{"compound": "monoclinic Se6 Sn5", "space_group": "C2/m, #12", "system": "(100) facet", "method": "r2SCAN+rVV10", "surface formation energy [J m⁻²]": 0.27}
{"compound": "PdAu3", "space_group": "I4/mmm", "system": "(213) surface", "method": "r²SCAN", "surface formation energy [J m⁻²]": 1.20}
{"compound": "cubic Ga1 Li2 Pt1", "space_group": "F4̄3m, #216", "system": "(210) facet", "method": "r²SCAN", "surface formation energy [J m⁻²]": 1.09}
{"compound": "cubic Au1 Ni4 Sc1", "space_group": "F4̄3m, #216", "system": "(111) facet", "method": "r²SCAN", "surface formation energy [J m⁻²]": 1.99}